DFT results

At the r²SCAN+D3(BJ) level, rhombohedral Hg3AgSbO6 (R-3c, No. 167) shows a theoretical band gap of 1.0 eV.

At the WC level, the (1 1 1) surface plane of L12 SnPt3 (Pm-3m, No. 221) (11.6 Å film) (remark: doubtful: it includes the strain energy of another functional's geometry) shows a surface energy of 1.5 J/m2.

At the r²SCAN+D3(BJ) level, triclinic Ta2PtTe6 (P-1, No. 2) shows a lattice constant a of 3.673 Å, a lattice constant b of 8.057 Å, a lattice constant c of 8.763 Å, a density of 8.993 g/cm³, a mean distance to the nearest neighbour of 2.721 Å and a mean distance from Pt to its 6 nearest neighbours of 2.676 Å.

According to r²SCAN+rVV10, the point defect Ga_{Mn} in trigonal manganese ditelluride (MnTe2) (P-3m1, No. 164) (1 in 9) has a density of states within about 0.4 eV of the Fermi level of 0.418 states/eV per atom, a spin polarisation near the Fermi level of 47.53 %, a net spin moment of the cell of 24.58 μB and a largest spin moment on one atom of 3.753 μB.

At the DFT (r2SCAN) level, Sb substituting for Ca in SrCaSn2O6 (Pmn21) (1 in 4) shows a substitution energy of 6.9 eV.

According to DFT (r2SCAN), tetragonal ZnCu2Au (I4/mmm, No. 139) has a density of states within about 0.4 eV of the Fermi level of 0.282 states/eV per atom.

At the HISS+SOC level, the (0 0 1) surface plane of monoclinic NbBa2Li3N4 (C2/c, No. 15) (4.8 Å film) shows an electron affinity of 0.8 eV.

At the HISS level, the (10-10) surface plane of rhombohedral Au6SrGe (R-3m, No. 166) (9.9 Å film) (remark: doubtful: it includes the strain energy of another functional's geometry) shows a surface energy of 0.5 J/m2.

At the SG4 level, the (1 0 0) surface plane of tetragonal AlSr2O4 (I4/mmm, No. 139) (9.4 Å film) shows a work function of 4.7 eV.

At the DFT-PBEsol level, the neutral point defect V_{N} (5-fold site) in tetragonal Hf4N5 (I4/m, No. 87) (36-atom cell, N-rich) shows a formation energy of 3.6 eV.

At the MACE-MPA-0 (machine-learned potential) level, monoclinic Ga2Cs2As2O (C2/m, No. 12) shows a lowest optical phonon at the zone centre (negative if imaginary) of 55.92 cm⁻¹.

At the DFT (r2SCAN) level, the point defect Au_{Pd} in tetragonal In4CuPd (I422, No. 97) (25% Au) shows a lattice constant a of 6.704 Å, a lattice constant c of 5.373 Å, a mean distance from the doped site to its 10 nearest neighbours of 2.864 Å and a change in volume per atom of 1.159 %.

At the DFT-PBEsol level, a (0001)-oriented film of Co3Cr (about 8 Å thick, with Ni for the outermost Co) (remark: doubtful) shows a density of states within about 0.2 eV of the Fermi level of 1.315 states/eV per atom, a spin polarisation near the Fermi level of -4.91 % and a largest spin moment on one atom of 1.400 μB.

At the HISS level, cubic Ba2P (Fd-3m, No. 227) shows a theoretical band gap of 0.0 eV.

According to SOGGA11, the neutral point defect V_{Pt} (next to 3 Al, 5 Cu and 3 Pt) in triclinic Al3Cu3Pt4 (P1, No. 1) (30-atom cell) has a density of states within about 0.4 eV of the Fermi level of 0.396 states/eV per atom.

At the revTPSS level, the neutral point defect Hf_{Pt} in cubic PdPtHfMg (F-43m, No. 216) (32-atom cell, from the pure elements) (remark: doubtful: it includes the strain energy of another functional's geometry) shows a formation energy of 3.5 eV.